First-principles data

ordered In₀.₄Ga₀.₆N (space group R3m) / GFN1-xTB (tight binding) / mean atomic volume: 14.5 Å³/atom
4H-Ag (space group P6₃/mmc), initial structure: P63/mmc / TPSS / electronic density of states near the Fermi level (within about 0.2 eV): 0.266 states/eV per atom
CoZnSe2 (space group Cm) / PBE / formation energy: -0.25 eV per atom
ordered InP₀.₈As₀.₂ (space group I4̄m2), -0.75% (001) biaxial strain / r2SCAN / mean atomic volume: 26.1 Å³/atom
TiTaC₂ (space group P4/mmm) / PBE / C13: 113.5 GPa / C33: 651.1 GPa / C44: 194.0 GPa / ν_H: 0.200 / polycrystalline longitudinal sound velocity: 7.709 km/s / transverse sound velocity v_t of the polycrystalline aggregate: 4.719 km/s
HfSSe (space group P2₁/m) / r²SCAN+D3(BJ) / formation energy: -1.73 eV per atom
MnP-type PdSi (space group Pnma) / PET-OMat-S (machine-learned potential) (remark: without LO-TO splitting) / ω_max(Γ): 359 cm^-1
CdSnO₂ (space group P4/nmm) / PBEsol+D3(BJ) / calculated minimum direct energy gap: 1.290 eV
ordered MgS₀.₅Se₀.₅ (space group P3m1), at a pressure of 2 GPa / PET-OMAD-S (machine-learned potential) / mean atomic volume: 23.4 Å³/atom
KLaTi₂O₆ (space group Amm2), at a pressure of 4 GPa / PBE / mean atomic volume: 12.0 Å³/atom
Na₂Ba₂H₃F₃ (space group P4̄m2), at a pressure of 3 GPa / PBEsol / volume change: -5.886 %
SnSi2 (space group P3m1) / HSEsol / calculated minimum direct energy gap: 0.623 eV
HfZrTi₂O₈ (space group Cmm2), +1% uniaxial deformation along [100] / PET-MAD-S 1.6 (machine-learned potential) / softest optical mode frequency at q = 0 (negative if unstable): -60.41 cm^-1
ordered Si₀.₅Sn₀.₅ (space group Fmmm) / GFN1-xTB (tight binding) (remark: doubtful: it relaxed to a cell whose proportions differ from the given one's by over 8%) / mean atomic volume: 27.8 Å³/atom
Ca₂ZrTiO₆ (space group R3m) / rigid-ion Morse (force field) (remark: doubtful) / E − E(P4/mmm): -27.14 meV/atom
HfWO₄ (space group Pmn2₁) / LDA / electronic density of states near the Fermi level (within about 0.4 eV): 0.357 states/eV per atom
BaSrF₂Cl₂ (space group Imma), -0.75% uniaxial deformation along [001] / PBE / mean atomic volume: 22.4 Å³/atom
CuSn₃ (space group P6₃/mmc), same cell size and shape as CuIn₃ / r²SCAN+D3(BJ) (remark: doubtful) / electronic density of states near the Fermi level (within about 0.2 eV): 0.499 states/eV per atom
NiSiC (space group F4̄3m) / r2SCAN / mean atomic volume: 10.5 Å³/atom
RuAl₂ (space group P3̄m1) / PBEsol / electronic density of states near the Fermi level (within about 0.2 eV): 0.587 states/eV per atom / average Fermi velocity: 5.194 10⁵ m/s
Ti₂NbN₃ (space group Immm) / PBEsol / formation energy: -1.72 eV per atom
ScGa₃C₃ (space group P6̄m2), same cell size and shape as ScIn₃C₃ / r2SCAN / electronic density of states near the Fermi level (within about 0.2 eV): 0.551 states/eV per atom
Si₁₁C (space group Cm), [010], [001] shear strain component = +1.5% / r2SCAN / electronic density of states near the Fermi level (within about 0.4 eV): 0.057 states/eV per atom / strain energy: 0.845 meV/atom / shearing stress (τ): 0.988 GPa
half-Heusler LaPtBi (space group F4̄3m) / PBEsol / Voigt–Reuss–Hill shear modulus: 36.45 GPa / Hill-averaged Young's modulus: 96.13 GPa / C11: 153.0 GPa / C12: 56.11 GPa / C44: 30.09 GPa / ν_H: 0.319